Computed values

At the DFT (LDA) level, Ag10InSn [C2/m, #12] ((001) biaxial strain, ε = +1.5%) (remark: doubtful) shows a DOS near E_F (about ±0.4 eV) of 0.267 states/eV per atom.